Calculated properties

When Ag4MgF6 (silver magnesium fluoride) (#128) is calculated with r2SCAN, the electron effective mass in the ab plane is 0.48 m0 and the me*[001] is 0.46 m0.
We ran r2SCAN on intermetallic Li3TbBi2 (#164) and found that its imaginary part of the interband dielectric function at 0.5 eV is 0.19, its imaginary part of the interband dielectric function at 0.75 eV is 0.05, its imaginary part of the interband dielectric function at 1 eV is 0.62, its imaginary part of the interband dielectric function at 1.25 eV is 5.9, its imaginary part of the interband dielectric function at 1.5 eV is 13 and its imaginary part of the interband dielectric function at 2 eV is 16.
When intermetallic MoRu2 (#12) is calculated with r2SCAN, the imaginary part of the interband dielectric function at 0.5 eV is 142, the imaginary part of the interband dielectric function at 0.75 eV is 95, the imaginary part of the interband dielectric function at 1 eV is 67, the imaginary part of the interband dielectric function at 1.25 eV is 56, the imaginary part of the interband dielectric function at 1.5 eV is 46 and the imaginary part of the interband dielectric function at 2 eV is 39.
When intermetallic Ca2La3Bi3 (#193) is calculated with r2SCAN+rVV10, the magnetisation μ0M is 0.076 T and the spin polarization P at the Fermi energy is 37 %.
We ran r2SCAN on Sn-119 Moessbauer spectrometry of intermetallic Y2Pd2Sn (#15) and found that its isomer shift (IS) at the Sn site relative to CaSnO3 or SnO2 is 1.58 mm/s, its Sn quadrupole splitting is 0.12 mm/s, its principal EFG component Vzz at the Sn site is -1.26 ×10²¹ V/m² and its asymmetry parameter η of the Sn EFG tensor is 0.88.
We ran r2SCAN on LaF3 (lanthanum fluoride) (#185) and found that its average Bader volume of La is 16.9 Å^3 and its average Bader volume of F is 12.6 Å^3.
When RbBaTaO4 (P21/m) is calculated with r2SCAN+rVV10 shifted to the HSE06 gap, the lowest photon energy with direct absorption coefficient α_dir ≥ 1 μm⁻¹ is 5.80 eV, the calculated onset–gap separation (E_onset − E_gap) is 0.62 eV, the lowest photon energy with direct absorption coefficient α_dir ≥ 10 μm⁻¹ is 7.20 eV, the direct absorption coefficient at 589 nm is 0.00 per μm and the ideal PCE at 0.5 μm absorber thickness (direct transitions only) is 0.0 %.
When Sr2BiGaO6 (strontium bismuth gallium oxide) (#87) is calculated with r2SCAN, the crystal density is 7.02 g/cm³.